First-principles data

Ga3AlSb4 in I-42m | r2SCAN+rVV10 | magnetic moment: 0.00 μ_B/atom
monoclinic KPS₂ in #15 | HSE06+D3 | magnetic moment: 0.00 μ_B/atom
rhombohedral CsAl(CO₃)₂ in #166 | DFT-HSE06 | magnetic moment: 0.00 μ_B/atom
ZrTc2 in I41/amd | DFT-r2SCAN | magnetic moment: 0.00 μ_B/atom
monoclinic thorium molybdenum carbide Th₂MoC₂ in #12 | DFT-r2SCAN | magnetic moment: 0.00 μ_B/atom
tetragonal Zr-Tc-Au compound Zr₂TcAu in #123 | DFT-r2SCAN | magnetic moment: 0.00 μ_B/atom
LiNbO3-type zinc metatitanate in #161 | DFT-HSE06 | magnetic moment: 0.00 μ_B/atom
orthorhombic barium holmium oxide BaHo₂O₄ in #62 | DFT-r2SCAN (remark: 4f moments left out) | magnetic moment: 0.00 μ_B/atom
rhombohedral strontium nickel fluoride SrNiF₆ in #166 | r2SCAN+U | magnetic moment: 0.00 μ_B/atom
orthorhombic BaAu₂GeSe₄ in #23 | DFT-PBE | magnetic moment: 0.00 μ_B/atom
PdRuAs2S2 in P21 | r2SCAN+rVV10 | magnetic moment: 0.00 μ_B/atom
rhombohedral Ge₂SeS in #160 | optB86b-vdW | magnetic moment: 0.00 μ_B/atom
LaRhC2 in Amm2 | DFT-r2SCAN | magnetic moment: 0.00 μ_B/atom
tetragonal mercury thorium nitride HgTh₂N₂ in #139 | DFT-r2SCAN | magnetic moment: 0.00 μ_B/atom
B2 TiZn in Pm-3m | DFT-r2SCAN | magnetic moment: 0.00 μ_B/atom
rhombohedral cesium bismuth fluoride CsBi₂F₇ in #166 | DFT-r2SCAN | magnetic moment: 0.00 μ_B/atom
Sr3Ga2TiO8 in Pc | DFT-r2SCAN | magnetic moment: 0.00 μ_B/atom
Cd3Te2Br2 in P-4m2 | r2SCAN+rVV10 | magnetic moment: 0.00 μ_B/atom
tetragonal potassium thallium sulfide KTlS₂ in #122 | DFT-HSE06 | magnetic moment: 0.00 μ_B/atom
tetragonal sodium zinc aluminum oxide NaZn₂AlO₄ in #121 | DFT-r2SCAN | magnetic moment: 0.00 μ_B/atom
CsRbSnClF3 in Pnma | r2SCAN+rVV10 | magnetic moment: 0.00 μ_B/atom
orthorhombic titanium rhodium boride Ti₃RhB₄ in #47 | DFT-r2SCAN | magnetic moment: 0.00 μ_B/atom
hexagonal rubidium barium tungsten oxide Rb₄BaW₃O₁₂ in #173 | DFT-r2SCAN | magnetic moment: 0.00 μ_B/atom
triclinic Rb₂At₆IBr in #1 | r2SCAN+rVV10 | magnetic moment: 0.00 μ_B/atom
tetragonal thallium(I) orthosilicate in #88 | DFT-r2SCAN | magnetic moment: 0.00 μ_B/atom
norsethite barium magnesium carbonate in #167 | DFT-r2SCAN | magnetic moment: 0.00 μ_B/atom
monoclinic PbPd(CN)₄ in #13 | r2SCAN+rVV10 | magnetic moment: 0.00 μ_B/atom
monoclinic disilver oxalate in #14 | r2SCAN+D4 | magnetic moment: 0.00 μ_B/atom
trigonal vanadium hemicarbide in #164 | DFT-r2SCAN | magnetic moment: 0.00 μ_B/atom
LiAsH2 in C2 | r2SCAN+rVV10 | magnetic moment: 0.00 μ_B/atom
monoclinic strontium mercury molybdenum oxide Sr₂HgMoO₆ in #14 | DFT-r2SCAN | magnetic moment: 0.00 μ_B/atom
Ba3Si2S in Cmmm | DFT-r2SCAN | magnetic moment: 0.00 μ_B/atom